| crystal | space group | method | formation energy [eV per atom] |
|---|---|---|---|
| GeO₄Pb | I4₁/a, no. 88 | r2SCAN | -1.33 |
| B₁₀CoPa₂ | Pbam, no. 55 | r2SCAN | -0.58 |
| Zr2CN | Fd-3m | r2SCAN | -1.53 |
| Ag₂AsBiNi₂O₁₂V₂ | I4₁/acd, no. 142 | r2SCAN+U | -1.57 |
| AsIZn₂ | I-42d, no. 122 | r2SCAN+rVV10 | -0.38 |
| GeIrPd₆ | Fm-3m, no. 225 | r2SCAN | -0.10 |
| Sc(OCN)(OH)2 | Cc | HSE06 | -1.60 |
| half-Heusler AsCoZr | - | r2SCAN | -0.89 |
| Hg₃O₁₂SrTi₄ | R3, no. 146 | HSEsol | -2.39 |
| Li6Zn2Ta5Sb5O30 | P1 | r2SCAN | -2.29 |
| Ga₃InMg₄Sb₄Se₄ | Pm, no. 6 | r2SCAN+rVV10 | -0.77 |
| As₂Ge₂MoW | Cm, no. 8 | HSE06 | -0.14 |
| Li2GeSe3 | Cc | r2SCAN+rVV10 | -0.89 |
| LaO₁₉Ta₇ | P-6c2, no. 188 | r2SCAN | -3.21 |
| Sc₃Se₄ | Pm-3m, no. 221 | r2SCAN | -1.84 |
| F₄S | Fdd2, no. 43 | HSE06+D3 | -1.70 |